PBE0-D3(BJ) gives the gas-phase reaction LiEt → LiH + C2H4 (remark: not checked against measurements) an enthalpy change of the reaction at 298 K of 95.5 kJ mol⁻¹ and a ΔrS(298 K, 1 bar) of 117 J/(mol K).

ωB97M(2)//PBE0-D3(BJ) gives the gas-phase reaction B(NEtMe)3 + NH3 → B(NH2)(NEtMe)2 + HNEtMe (remark: not checked against measurements) an enthalpy change of the reaction at 298 K of 1.1 kJ mol⁻¹.